We ran r2SCAN meta-GGA on YLu (space group P-3m1) ((2,2) superlattice) and found that its density of states N(E) averaged over approximately E_F ± 0.4 eV is 1.554 states/eV per atom.

When YPt2Ga2 (space group P4/nmm) is calculated with AM05, the density of states N(E) averaged over approximately E_F ± 0.4 eV is 0.507 states/eV per atom.

We ran MS-B86bl on TaSeS (space group P3m1) (3 + 3 superlattice) and found that its density of states N(E) averaged over approximately E_F ± 0.4 eV is 0.476 states/eV per atom.

We ran LAK on K2Ga2O2TeS (space group Pmm2) ((3,3) superlattice) (remark: doubtful: the k-mesh, or the interpolation on it, may be too coarse) and found that its density of states N(E) averaged over approximately E_F ± 0.4 eV is 0.142 states/eV per atom.

When HfCoNiSi3 (space group R3m) is calculated with r2SCAN meta-GGA, the density of states N(E) averaged over approximately E_F ± 0.4 eV is 0.353 states/eV per atom.

When MnCo (space group Cmcm) is calculated with vdW-DF2, the density of states N(E) averaged over approximately E_F ± 0.4 eV is 1.261 states/eV per atom.

When NiPdB (space group P4/nbm) ((2,2) superlattice) is calculated with r2SCAN+rVV10, the density of states N(E) averaged over approximately E_F ± 0.4 eV is 0.523 states/eV per atom.

When BaCaCuZn4Ge3 (space group P-4m2) ((2,2) superlattice) is calculated with DFT (PBEsol), the density of states N(E) averaged over approximately E_F ± 0.4 eV is 0.324 states/eV per atom.